1. CsInSiO4 (Imm2): r2SCAN meta-GGA first-neighbor distance r(Si–O) 1.61 angstrom, first-neighbor distance r(In–O) 2.01 angstrom, first-neighbor distance r(Cs–O) 3.14 angstrom
2. La6YGa2 (C2/m): r2SCAN meta-GGA plasma frequency ωp 2.03 eV, Fermi-surface rms average of vF 2.34 ×10⁵ m/s, ρ0 × λ 30.6 ×10⁻¹⁶ Ω m², min. plasma freq. 1.48 eV, ωp,max 2.78 eV, product of resistivity and electron mean free path along the most favourable axis 17.6 ×10⁻¹⁶ Ω m²
3. Na2Te4O9 (P-1): r2SCAN meta-GGA ΔE_hull 0.0 meV atom⁻¹, cohesive energy per atom 3.76 eV/atom, density ρ 4.96 g/cm^3, formation enthalpy with spin-orbit coupling -1.290 eV/atom
4. RbTlGeO3 (P-1): r2SCAN shifted to the HSE06 gap index of refraction at 589 nm along a principal axis tilted 25° from b 1.86, 589 nm refractive index for polarization 34° off the c-axis 1.89, n (λ = 589 nm, E at 16° to a) 1.93
5. ordered In0.2Ga0.6Al0.2 (C2/m): r2SCAN meta-GGA atomic volume 20.2 Å3/atom
6. CaScZn17 (R3m): r2SCAN meta-GGA real permittivity ε′ at 633 nm -0.36, imaginary dielectric function ε2(633 nm) 26
7. ErW(CN)8·4H2O (P4/nmm): HSE06 hybrid DFT (remark: 4f levels left out) calculated direct band gap 2.01 eV
8. AsSeI (P21/c): r2SCAN+rVV10 effective electron mass in the b direction 0.37 m₀, mn* at 11° to the bc-plane normal 0.75 m₀, electron effective mass in a direction tilted 11 degrees from the c axis 1.3 m₀
9. Ba6RhPd2Ag (R3): r2SCAN meta-GGA plasma frequency ωp 1.83 eV, Fermi-surface rms average of vF 3.44 ×10⁵ m/s, ρ0 × λ 55.0 ×10⁻¹⁶ Ω m², min. plasma freq. 1.65 eV, ωp,max 2.15 eV, product of resistivity and electron mean free path along the most favourable axis 42.0 ×10⁻¹⁶ Ω m²
10. AgNiAuO4 (Imma): HSE06 hybrid DFT calculated direct band gap 0.50 eV
11. Co3Mn3Nb2O16 (P1): HSE06 hybrid DFT largest sphere-integrated Mn moment magnitude 2.66 Bohr magnetons, largest sphere-integrated Co moment magnitude 1.12 Bohr magnetons, largest sphere-integrated O moment magnitude 0.12 Bohr magnetons
12. PrIr2B2 (Fddd): r2SCAN meta-GGA 400–700 nm absorption cross section per volume of a sphere in water in the small-particle limit 11 μm²/μm³, 700–1350 nm absorption cross section per volume of a sphere in water in the small-particle limit 9.7 μm²/μm³
13. V2MoGe6 (C222): r2SCAN meta-GGA volume scaling exponent of the magnetic moment 4.76, hydrostatic bulk modulus 144 GPa
14. Rb2KLiTe2 (Ibam): r2SCAN+rVV10 shifted to the HSE06 gap E_onset (direct absorption, α = 1/μm) 2.93 eV, calculated offset of the absorption onset above the band gap 0.08 eV, E_onset (direct absorption, α = 10/μm) 3.72 eV, optical absorption coefficient for vertical transitions at a wavelength of 589 nm 0.00 per μm, η_max of an ideal 0.5 μm thick solar cell (direct transitions only) 5.3 %
15. Sc4SnSbN2 (P-6m2): r2SCAN meta-GGA interband part of Im ε(ω) at a photon energy of 0.5 eV 36, interband part of Im ε(ω) at a photon energy of 0.75 eV 46, interband part of Im ε(ω) at a photon energy of 1 eV 52, interband part of Im ε(ω) at a photon energy of 1.25 eV 37, interband part of Im ε(ω) at a photon energy of 1.5 eV 14, interband part of Im ε(ω) at a photon energy of 2 eV 11
16. MnTi4S8 (C2/m): r2SCAN meta-GGA volume scaling exponent of the magnetic moment 1.58, hydrostatic bulk modulus 48.9 GPa